Crystal, System, Method, Remark, Result
"Al-substituted hexagonal MoSi₂(101̄1) (one Mo site, 1.2 Å below the Si-terminated surface)", structural relaxation displaces aluminum from the site, rev-vdW-DF2, this method missed its lab check on pure metals, "ΔE_sub (Al from Al(s), Mo to Mo(s)) 1.45 eV; E_seg (vs. equivalent site 4.6 Å deep, negative when this site is preferred) -1.43 eV"
a-Al₂O₃ (7.2 OH/nm²), "reaction O-H* + MoCl5 → O-MoCl4* + HCl, 1.11 nm² periodic slab model", r²SCAN+rVV10, this method missed its lab check on barriers; a higher saddle may lie on the way; one patch of a glass that a learned potential made; other bonds change too; the slab has a lower form, ΔE‡ relative to the separated reactants -1.31 eV
Ge-Ge cleavage by OH⁻(aq) in SiGe modeled as the Ge(GeH₃)(SiH₃)(OH)-GeH₃ cluster, "associative pathway, 3 additional explicit waters, etchant concentration 1 mol/L", PBE0-D3(BJ)/SMD//B3LYP-D4, this method missed its lab check; ωB97M-V's barriers for Ge and SiGe are far above those from measured etch rates, "Gibbs energy of activation at 25 °C taken as the largest increase from the reactants or any preceding minimum 81.6 kJ mol⁻¹; log₁₀(k_TST/s⁻¹) per bond (25 °C, [etchant] = 1 M) -1.5"
gas-phase dissociative electron attachment e⁻ + FeCpCl(CO)2 → FeCpCl(CO)⁻ + CO, -, B2GP-PLYP-D3(BJ)//ωB97X-D3(BJ), not checked against measurements; a ground state's spin is unsure; spin-contaminated, thermochemical threshold at 0 K 0.21 eV
gas-phase dissociative ionization e⁻ + Zn(OSiMe3) → Zn⁺ + OSiMe3 + 2 e⁻, -, ωB97M-V//ωB97X-D3(BJ), not checked against measurements, thermochemical threshold at 0 K 11.37 eV
gaseous RhH(CO)2, name: dicarbonylhydridorhodium, ωB97M-V without VV10//ωB97X-D3(BJ), -, electric dipole moment 1.60 D
"missing O atom with 2 H atoms added, near the boundary of amorphous Al₂O₃ on amorphous InGa₃Zn₂O₈", 4.9 angstroms inside the InGa₃Zn₂O₈ (amorphous) from interface 1, TASK, one site in one model; the glass itself may hold the carrier; the passivant doesn't stay bonded at the defect; a nearby site is lower; a lower state of another sort isn't counted; includes a wider rearrangement of the stack; an unsure charge correction; the same calculation in HSE06 missed its lab check, "trap energy ET − EV for the +4/+3 transition, with respect to the a-InGa₃Zn₂O₈ valence band 2.11 eV"
the reaction SiH3N(C(CH3)(NCH3))(CH3)* → SiH2N(C(CH3)(NCH3))(CH3)* + H* on Ru/Si-terminated CsCl-type RuSi(110), -, rev-vdW-DF2, not checked against measurements, "surface reaction energy ΔE, each adsorbate in its own cell -0.20 eV"
gas-phase reaction SbCl3(OH2) → SbCl3 + H2O, -, ωB97M-V//PBE0-D3(BJ), not checked against measurements; a ligand is only loosely held, bond-breaking enthalpy at 298 K 30.1 kJ mol⁻¹; reaction free energy at 298 K and 1 bar -5 kJ mol⁻¹; reaction free energy at 500 K and 1 bar -30 kJ mol⁻¹; reaction free energy at 700 K and 1 bar -54 kJ mol⁻¹
H-terminated Si(110) except at the reaction site, "reaction Si3H8(g) → Si2H5* + SiH3* (dissociative adsorption) at two bonded surface atoms (bare Si and bare Si), 1.25 nm² simulation cell", transition-state theory on r²SCAN+rVV10, this method missed its lab check on barriers; a lower path may exist, log10 of the rate coefficient in s⁻¹ for crossing the barrier out of the adsorbed state at 800 °C 10.6; log10 of the rate coefficient in s⁻¹ for crossing the barrier out of the adsorbed state at 1000 °C 10.9
S-site NH₃ substitutional in a freestanding trigonal-prismatic (2H) MoS₂ monolayer, -, r²SCAN+rVV10, -, stable charge state at midgap Fermi level 0.00 e
SiO2 on the polar faces of 4H-SiC (model 3), mean line of the regular O atoms inside the amorphous SiO2 in a stack, PBEsol ΔSCF on HSE06 geometries, one small model of the interface, O 1s core-level binding energy referenced to the VBM of 4H-SiC and calibrated against one experimental peak 531.79 eV